Simulation summary

[Boltzmann equation in the hybrid HSE06] La2O2(SO4) (C2/c): share of the lattice thermal conductivity that is tunnelling between modes at 300 K by the Boltzmann equation in HSE06 = 10.13 %, ratio of the best direction's lattice thermal conductivity to the worst's at 300 K by the Boltzmann equation in HSE06 = 1.92, lattice thermal conductivity in its worst direction at 300 K by the Boltzmann equation in HSE06 = 1.95 W/(m K), mean width of the phonons, as a share of their frequency, at 300 K by the Boltzmann equation in HSE06 = 2.41 %, mean lattice thermal conductivity in HSE06 at 300 K = 3.11 W/(m K)